Simulation summary

[LAK on r2SCAN geometries] InGaZnO4 in a low-density amorphous state at 5.53 g/cm³, Ga atom (bonded to 4 O; 3.66 Å from the defect) at an O vacancy (charge +2; the missing O was bonded to 2 In and 1 Ga; nearest metals In at 2.2 Å, Ga at 2.3 Å, In at 2.4 Å, In at 3.3 Å and Ga at 3.6 Å) (remark: such values missed their lab check; a learned potential made the glass): ⁷¹Ga QCC (C_Q) = 5.1 MHz